With ωB97M-V with measured sublimation enthalpies, we obtain for the reaction 6 AlH3(N(CH3)3)(g) + PtF6(g) → Pt(s) + 6 AlF(g) + 6 N(CH3)3(g) + 9 H2(g) (remark: this method missed its lab check) a ΔH_298K for the reaction of -10.41 eV.
With r2SCAN+rVV10, we obtain for Cd-substituted wurtzite ZnO (25% cation-site substitution) ((0001) layer under equibiaxial strain of +1%, one Zn<sub>36</sub>Cd<sub>12</sub>O<sub>48</sub> special quasi-random cell, domain-wall-free polarity inversion through the h-BN-like layered structure) a mean anion shift relative to the cation sublattice of 1.164 Å and an effective charge of an anion over its travel of -2.03 e.
Calculations on [Ru(C<sub>2</sub>H<sub>8</sub>N<sub>2</sub>)<sub>2</sub>(H<sub>2</sub>O)<sub>2</sub>]3+ + C<sub>2</sub>H<sub>8</sub>N<sub>2</sub> = [Ru(C<sub>2</sub>H<sub>8</sub>N<sub>2</sub>)<sub>3</sub>]3+ + 2 H<sub>2</sub>O (aqueous) (ligand, in any protonation state: ethylenediamine) with LC-ωPBE-D3(BJ)/SMD//B3LYP-D4 with no outer waters (remark: the same calculation in ωB97M-V/SMD missed its lab check; the method's mean absolute error on like measurements is 10.4 log units) yield a log10 K<sub>assoc</sub> at T = 25 °C of 22.6.
Calculations on a single Pb adatom on the Ti(0001) surface with r2SCAN+rVV10 (remark: this method missed its lab check on barriers) yield a hopping barrier along the easiest diffusion direction of 0.072 eV.
Calculations on an N atom (bonded to 3 C; one of 2 alike) of intact adsorbed 1,3-dimethylimidazol-2-ylidene on ZrO<sub>2</sub>(-111) (monoclinic, hydroxylated, bridging OH at 4.5 nm⁻²) (at a coverage of 0.75/nm²) with HSE06 ΔSCF on r2SCAN+rVV10 geometries (remark: not checked against measurements; a bond of the surface opens) yield a N 1s binding-energy shift from the gas-phase IMe reference (N bonded to 3 C) of 0.01 eV.
With r2SCAN on HSE06 geometries, we obtain for Nb at the Al position (Nb<sub>Al</sub>) in sapphire (alumina) (charge +1, spin 1/2, about C1 symmetry, nucleus: Al with 6 O at 1.82 to 2.01 Å, 2.87 Å from the atom with the most spin) (remark: the isotropic part lacks core polarization) an isotropic component of the aluminum-27 hyperfine interaction of 14.8 MHz and a ²⁷Al dipolar hyperfine coupling b (A<sub>∥</sub> = a<sub>iso</sub> + 2b) of 0.69 MHz.
Calculations on Cd at an interstitial site (Cd<sub>i</sub>) in Ta<sub>4</sub>N<sub>3</sub> [I4/mmm, No. 139] (vacancy-ordered rock-salt structure) with r2SCAN (remark: not checked against measurements; the ideal crystal is unstable in this method) yield a Cd defect formation energy (reference: elemental bulk Cd) of 8.42 eV.
Calculations on Cu(100)-supported Fe5 cluster (most stable flat-lying geometry) with r2SCAN+rVV10 yield a d<sub>min</sub>(Fe-Fe) in the cluster of 2.29 Å, a shortest adsorbate–Cu(surface) distance of 2.34 Å, a Bader charge transfer from the cluster to the support (positive when the cluster loses electrons) of 0.96 e, a sum of the Hirshfeld spin moments of the cluster atoms of 16.1 μ_B and an E<sub>adh</sub> (vs. isolated cluster at its as-adsorbed geometry, positive if bound) of 10.59 eV.
Calculations on the formation of Si(OCH<sub>2</sub>)(OCH<sub>3</sub>)<sub>3</sub> and CH<sub>4</sub> from Si(OCH<sub>3</sub>)<sub>4</sub> and CH<sub>3</sub> via gas-phase abstraction with r2SCAN-D4//ωB97X-D3(BJ) yield an enthalpy of reaction at 298 K of -34.2 kJ/mol.
With r2SCAN, we obtain for Fe hopping between interstitial positions in zirconium disilicide [Cmcm, No. 63] (with b the longest axis and c the shortest) (remark: not checked against measurements) a migration barrier within the (010) plane of 3.85 eV, an upper limit on the migration energy for diffusion in all three dimensions of 5.43 eV and a transition-state solution energy of Fe, highest saddle, vs. elemental bulk Fe of 3.18 eV.
With DD-PBE0, we obtain for Cl-doped amorphous In-Zn-O (one Cl_O, In:Zn = 1:3) (oxygen position formerly bound to indium at 2.08, 2.11 and 2.35 Å and zinc at 2.15 Å, Fermi level at the bottom of the conduction band, relative to half a molecule each of Cl<sub>2</sub> and O<sub>2</sub>) (remark: a learned potential made the glass; not checked against measurements; one site in one model; includes a lasting rearrangement of the glass) a formation energy at charge +1 of 1.63 eV.
Calculations on Ru(CO)<sub>5</sub>* → Ru(CO)<sub>4</sub>* + CO* on Ru-precovered, Al-terminated RuAl(100) (22.3 Ru/nm²) (supercell area of 1.61 nm²) with rev-vdW-DF2 (remark: this method missed its lab check on clean surfaces' barriers; the program warned about an electronic state; an adsorbed state may be short-lived; it may split as it lands; the search may have missed a lower arrangement of the layer; no saddle was found on the path) yield an energy barrier of the proposed pathway from the adsorbed reactant of 0.12 eV.
Calculations on regular Si-O bond near the a-Al<sub>2</sub>O<sub>3</sub>/a-SiO<sub>2</sub> interface (0.4 Å into the amorphous Al2O3 from interface 1, total charge 0, reaction: Si-O + H2O → Si-OH + H-O) with HISS (remark: one path at one site in one model; not checked against measurements) yield a saddle-point energy relative to the neutral site and H<sub>2</sub>O at infinite separation of 2.03 eV and a final-state energy relative to the isolated neutral site and gas-phase H<sub>2</sub>O of 0.09 eV.
Calculations on B on C's site next to interstitial H in 3C-SiC [F-43m] (3C polytype, charge +1, spin 1/2, about C2v symmetry, nucleus: B with 1 H at 1.18 Å and 4 Si at 2.01 to 2.03 Å, part of the defect and with the most spin) with PBEsol on HSE06 geometries (remark: probably depends on the cell's size) yield an isotropic ¹¹B hyperfine coupling constant of 4.54 MHz, a ¹¹B anisotropic hyperfine constant b (A∥ = a + 2b) of 11.0 MHz, a C<sub>Q</sub>(¹¹B) of -0.59 MHz and a Voronoi spin population of the atom of 0.144 electrons.
Calculations on a near-interfacial H_i defect in the SiO<sub>2</sub>-on-4H-SiC(1-100) structure (5.6 Å past interface 2 into the amorphous SiO<sub>2</sub>, for q = +1 bound to 1 O, for q = -1 bound to 1 O, E<sub>F</sub> at the 4H-SiC valence-band edge, reference H<sub>2</sub> molecules) with r2SCAN (remark: one site in one model; the H stays a proton, with its electrons on the stack's own atoms; not checked against measurements) yield a formation energy of the defect with charge q = 0 of 2.09 eV.
Calculations on the second transition state in the aqueous cleavage of the Si-Si bond of SiH(OH)-Si on an edge of a ten-atom cage cut from silicon and capped with H, as on a (100) face (a cluster model of silicon) by acid hydrolysis with H3O⁺ (3 further explicit waters, etchant at 1 mol/L, direct path with no adduct; at this point: 2 H transfers) with B3LYP-D4/C-PCM yield a Si–Si(leaving group) distance of 4.093 Å and a magnitude of the imaginary frequency ν‡ of 662 cm⁻¹.
With r2SCAN, we obtain for a Zn atom (bonded to 4 O; 3.04 Å from the defect) at an O vacancy holding one H (charge +1; as H on metal; the missing O was bonded to 2 In and 1 Zn; nearest metals Zn at 2.0 Å, In at 2.1 Å, In at 2.5 Å, Zn at 2.8 Å and Zn at 3.2 Å) in a-In-Zn-O (cation ratio In:Zn = 1:5) (remark: not checked against measurements; a learned potential made the glass; without the cell's charged background, about 0.2 eV higher per unit of positive charge; with the core hole its sign may differ) an initial-state Zn 1s core-level binding energy shift relative to the Zn average in the defect-free film of -0.35 eV and a change in the atom's initial-state Zn 1s binding energy on introducing the defect of 0.04 eV.
Calculations on the reaction PbCl2* → Pb vacancy + PbCl2(g) at a top Pb atom (originally bonded to 7 F) on PbF<sub>2</sub>(111) in the β phase (1.35 nm² supercell) with r2SCAN+rVV10 (remark: not checked against measurements; may include a rearrangement of the surface; the vacancy's form may be peculiar to r2SCAN+rVV10) yield an E<sub>des</sub> of the etch product of 2.75 eV.
Calculations on the reaction WO2Cl2(g) + 2/3 NH3(g) → W(s) + 1/3 N2(g) + O2(g) + 2 HCl(g) with r2SCAN+rVV10//rev-vdW-DF2 (remark: this method missed its lab check, putting depositions too far uphill) yield an electronic energy of reaction of 6.19 eV, a ΔG<sub>rxn</sub> (200 °C, each gas at 1 bar) of 4.97 eV, a ΔG<sub>rxn</sub> (300 °C, each gas at 1 bar) of 4.76 eV and a ΔG<sub>rxn</sub> (400 °C, each gas at 1 bar) of 4.55 eV.
With TASK, we obtain for a vacancy on an O site with F incorporated, near the interface of SiO<sub>2</sub> on Si(001) (structure model 3) (5.6 Å into the a-SiO<sub>2</sub> from interface 1) (remark: one site in one model; one charge is only metastable; the same calculation in HSE06 missed its lab check) a thermodynamic transition level ε(+1/0) relative to the Si valence band maximum of 1.01 eV and a thermodynamic transition level ε(0/-1) relative to the Si valence band maximum of 1.13 eV.
Calculations on H-decorated P_Si near the (001) Si–Si<sub>4</sub>O<sub>5</sub>N<sub>2</sub> interface (7.7 Å deep in Si, measured from interface 1) with HSE06 (remark: one site in one model; shallow levels aren't counted; its depth differs with its charge) yield a preferred charge state for a Fermi level at the Si valence-band edge of 2 e and an equilibrium charge state at E<sub>F</sub> = E<sub>C</sub> in Si of 0.00 e.
With r2SCAN+rVV10, we obtain for the band of the Si-O stretch of OH bonded to Si (mixed with the bend of OH bonded to Si; motion of the slab's own bonds; 2 modes per cell) at the reacting site after the step O-Mo(NMe2)3* → O-MoH(NMe2)2* + MeN=CH2 (earlier: Mo(NMe2)4 binds at O-H and loses NMe2 as HNMe2) on (101) surface of α-cristobalite SiO<sub>2</sub> with 4.9 Q³ silanols/nm² (1.6 nm² surface cell) (remark: the product may have lower forms) an avg. bond length (stretching bonds) of 1.622 Å, a Cartesian IFC between the bonded atoms in the bond direction of 26.8 eV/Å² and a band composition (share of the assigned motion) of 60 %.
With RPBE on rescaled rev-vdW-DF2 geometries, we obtain for W in place of one Al atom in the top plane of the Al-terminated NiAl(100) surface (remark: the same calculation in rev-vdW-DF2 missed its lab check on pure metals; the clean slab may be magnetic) an E<sub>sub</sub> (W replacing Al, solid W and Al as references) of 2.57 eV.
Calculations on the gas-phase proton-transfer reaction PtF<sub>6</sub> + HI → PtF<sub>5</sub>I + HF with ωB97X-D3(BJ) yield a S(TS) − S(reactants) at 298 K and 1 bar, triplet path, step 2 of 2, reactants at infinite separation of -100.3 J/(mol K) and a zero-point contribution to the transition-state enthalpy relative to the separated reactants, triplet path, step 2 of 2 of 8.9 kJ/mol.